* cubic ordered AlSb<sub>0.125</sub>As<sub>0.875</sub> (F-43m), B atom occupying an As lattice site, chemically ordered alloy, 4b position with a first shell of 4 Al at a mean radius of 2.48 Å, each μ fixed at its elemental-phase value: r²SCAN with HSE06 band edges (remark: not checked against measurements) defect formation energy E^f for a mid-gap Fermi level 3.38 eV, defect charge state q (E<sub>F</sub> at midgap) -2 e
* tetragonal ordered In<sub>0.5</sub>Al<sub>0.5</sub>P (P-4m2), Rh atom occupying an Al lattice site, using elemental reference phases for the atomic chemical potentials: r²SCAN with HSE06 band edges (remark: a lower state may be missing; not checked against measurements) defect formation energy E^f for a mid-gap Fermi level 2.19 eV, defect charge state q (E<sub>F</sub> at midgap) 0.00 e
* InAl3P4 (P-43m), Si on P's site, an ordered alloy, with the pure elements as reservoirs: r²SCAN with HSE06 band edges (remark: not checked against measurements) defect formation energy E^f for a mid-gap Fermi level 2.33 eV, defect charge state q (E<sub>F</sub> at midgap) -1 e
* cadmium telluride (CdTe), As atom occupying a Te lattice site, using elemental reference phases for the atomic chemical potentials: HSE06 (remark: not checked against measurements) defect formation energy E^f for a mid-gap Fermi level 1.33 eV, defect charge state q (E<sub>F</sub> at midgap) -1 e, energy of formation for net charge -1 with the electron chemical potential at the VBM 2.12 eV
* cubic ordered Mg<sub>0.125</sub>Zn<sub>0.875</sub>Se (F-43m), Re atom occupying a Mg lattice site, chemically ordered alloy, elemental reservoirs (Δμ<sub>i</sub> = 0 for all species): rev-vdW-DF2 with HSE06 band edges (remark: not checked against measurements) defect formation energy E^f for a mid-gap Fermi level 5.34 eV, defect charge state q (E<sub>F</sub> at midgap) 1 e
* rhombohedral BTO, Au atom occupying a Ti lattice site, using elemental reference phases for the atomic chemical potentials: r²SCAN with HSE06 band edges (remark: not checked against measurements) defect formation energy E^f for a mid-gap Fermi level 11.11 eV, defect charge state q (E<sub>F</sub> at midgap) -1 e
* luzonite Ga3AlAs4 (P-43m), N on As's site, an ordered alloy, with the pure elements as reservoirs: HSE06 (remark: not checked against measurements) defect formation energy E^f for a mid-gap Fermi level 1.18 eV, defect charge state q (E<sub>F</sub> at midgap) 0.00 e, energy of formation for net charge 0 with the electron chemical potential at the VBM 1.18 eV
* zinc-blende AlP (F-43m), interstitial Mn, with the pure elements as reservoirs: HSE06 (remark: a lower state may be missing; a hybrid suits this metal reservoir poorly; not checked against measurements) defect formation energy E^f for a mid-gap Fermi level 0.68 eV, defect charge state q (E<sub>F</sub> at midgap) 2 e, energy of formation for net charge +2 with the electron chemical potential at the VBM -1.60 eV, energy of formation for net charge +1 with the electron chemical potential at the VBM -0.09 eV, energy of formation for net charge 0 with the electron chemical potential at the VBM 2.03 eV